DFT results

Crystal, Theory, Remark, Result
amorphous Si₀.₄₇B₀.₂₈Al₀.₂₅OxNy (N/(N+O) = 0.47), r²SCAN, a learned potential made the glass, static dielectric constant 6.419
amorphous Ge₂₄Se₇₆, r2SCAN+rVV10, a learned potential made the glass, electronic dielectric constant 6.27; static dielectric constant 8.00
amorphous Bi60Ba40 oxide, r2SCAN+rVV10, a learned potential made the glass, density 6.774 g/cm³; Young's modulus 31.198 GPa; mean coordination of the cations 5.012; mean bond length 2.453 Å; formation energy -1.875 eV/atom
amorphous Hf₀.₅₈Si₀.₄₂O₂, r2SCAN+rVV10, a learned potential made the glass, electronic dielectric constant 3.39; static dielectric constant 11.7